First-principles data

Q: What does RPBE//r²SCAN+rVV10 give for the ligand transfer O* + NbF5 → O-NbF4* + F*, which hands F to a top Hf atom (originally bonded to 6 O) on clean monoclinic HfO₂(1̄11) surface (1.31 nm^2 surface supercell) (remark: not checked against measurements)?
A: The adsorption energy before reaction (negative if bound) is -1.73 eV, the reaction energy (from the separated reactants to the product) is -1.38 eV and the reaction energy (from the separated reactants to the product, at the best site found) is -1.66 eV.

Q: What does RPBE//r²SCAN+rVV10 give for the etch step (*O)3Si(CH3) + HF(g) → (*O)2SiF(CH3) + *OH (HF breaking the Si-O back bond) on amorphous SiO2 with 4.1 Si-CH3 per nm² (at the Si that starts bonded to O at 1.62, O at 1.64, O at 1.67 and C at 1.85 Å, whose 1.62 Å bond breaks, 1.45 nm² cell) (remark: not checked against measurements; one patch of a glass that a learned potential made; one site of one small amorphous model)?
A: The adsorption energy before reaction (negative if bound) is -0.18 eV and the reaction energy (from the separated reactants to the product, at the best site found) is -2.00 eV.